| Crystal | System | Theory | Remark | Result |
|---|---|---|---|---|
| (2×1)-reconstructed Si0.5Ge0.5(100) with each dimer atom capped by a single H | C atom (in C2H5Zn; bonded to 2 H, C and Zn) of the adsorbed product of the step Si-H* + ZnEt2 → Si-ZnEt* + C2H6, surface coverage 0.82 nm⁻² | r²SCAN ΔSCF on r²SCAN+rVV10 geometries | not checked against measurements; one random arrangement of the alloy; the product may have lower forms | ΔBE(C 1s) relative to C bonded to 2 H, C and Zn in gaseous ZnEt2 -1.09 eV; C 1s core-level binding energy shift, initial-state term, relative to C bonded to 2 H, C and Zn in diethylzinc vapor 0.43 eV; final-state (screening) part of the C 1s shift (relative to C bonded to 2 H, C and Zn in gaseous ZnEt2) -1.52 eV |
| surface reaction SiHCl3_ad → SiCl3_ad + H_ad on Si-terminated NbSi2(10-12) in the presence of 5.2 coadsorbed I per nm² | surface cell area 1.53 nm² | harmonic transition-state theory on rev-vdW-DF2 | this method missed its lab check on clean surfaces' barriers; may be too fast, as any rise to the separated fragments isn't counted | log10 of the probability of reaction per impinging gas molecule at 300 °C, provided the layer does not block it -7.0 |
| hexagonal germanium dioxide | H-H pair (H_i–H_i), charge +1, spin 1/2, about C1 symmetry, nucleus: O with 1 H at 0.98 Å and 2 Ge at 1.85 to 1.99 Å, 1.99 Å from the atom with the most spin | HSE06 hybrid DFT | this charge is never the stable one | net p-electron spin within the atom's projector augmented-wave sphere 0.018 electrons |
| baddeleyite (zirconia) | C-Ga pair (C_O–Ga_Zr), charge +2, spin 1/2, on the O site with 3 Zr at a mean 2.09 Å, about C1 symmetry, nucleus: Zr with 7 O at 2.05 to 2.28 Å, 3.11 Å from the atom with the most spin | HSE06 hybrid DFT | the isotropic part lacks core polarization | ⁹¹Zr dipolar hyperfine term T (A∥ = a_iso + 2T) -1.59 MHz |